Computed values

Be-site B in BeTe₄Zn₃ (P3m1) (site fraction 1/4) was studied in HSEsol, where its calculated largest E_g near the Fermi energy equals 0.658 eV and its calculated E_LUMO − E_HOMO equals 0.000 eV.
A neutral As vacancy (next to 6 In) in In2AlAs3 (P-3m1) (24-atom cell, from the pure elements) was studied in DFT-LDA (remark: doubtful: it includes the strain energy of another functional's geometry), where its formation energy equals 0.5 eV.
the (0 0 1) IrO₆Sc₂ surface (P4₂/mnm) (film thickness 14.0 Å) was studied in HSE, where its E_vac − E_F equals 3.9 eV.
Within GGA-PBEsol, Mg₆SSe₄Te (Cm) is found to have a ΔE_f of -1.2 eV per atom.
A neutral Mo-on-Li antisite defect (site 1 of 2) in LiMoS₂ (P1̄) (32 atoms per supercell) was studied in r²SCAN, where its mean outward NN displacement Δr around the defect equals -0.054 Å and its greatest distance moved by any host atom equals 0.076 Å.
Mo3S2Se4 (Cm) was studied in HSE06+D3(BJ) (remark: doubtful: it includes the strain energy of another functional's geometry), where its ΔE_f equals -0.8 eV per atom.
Se substituting for As in Sc2PAs (P4/mmm) (1 in 8) was studied in optB88-vdW, where its electronic DOS in a window of about ±0.4 eV centered on the Fermi energy equals 0.159 states/eV per atom.
Within GAM, the (1 0 0) Br₅Na₂Tl₃ surface (C2/m) (film thickness 12.7 Å) is found to have a valence band maximum below the vacuum level of 5.6 eV.
Within GGA-PBEsol, Nb-site Ti (site 1 of 2) in C₄HfNb₃ (Cmmm) (site fraction 1/12) is found to have a substitution energy E_sub of -0.6 eV.
The neutral Zn vacancy (4-fold site) in P₃YZn₃ (P6₃/mmc) (42 atoms per supercell) was studied in r²SCAN, where its mean outward NN displacement Δr around the defect equals 0.009 Å and its greatest distance moved by any host atom equals 0.537 Å.
Within PET-MAD-S 1.6 (machine-learned potential), BiIn₃SSeTe₄ (Cm) (remark: doubtful: it includes the strain energy of another functional's geometry) is found to have a ΔE_f of -0.4 eV per atom.
Within r²SCAN, CsRbAgP (Ama2) is found to have an average volume per atom of 33 A^3/atom.
Within r²SCAN+rVV10, Rh-site Fe (next to 3 Pt, 6 Rh and 3 Ru) in Pt₅Rh₂Ru₇ (P3m1) (with 25% iron) (remark: doubtful) is found to have a cell spin magnetic moment of 2.396 Bohr magnetons.
Within PET-OMat-S (machine-learned potential), the (1 0 0) BCr surface (Cmcm) (film thickness 7.2 Å) is found to have a specific surface energy of 3.9 J m-2.
Within r²SCAN, Ni-site Co (next to 2 In, 8 Ni and 2 Sn) in InNi₆Sn (P4/mmm) (site fraction 1/24) (remark: doubtful) is found to have a substitution energy E_sub of 0.4 eV.
the (1 1 0) Au₃Hf₂Pd surface (P4mm) (film thickness 9.9 Å) was studied in HISS (remark: doubtful: it includes the strain energy of another functional's geometry), where its specific surface energy equals 1.6 J m-2.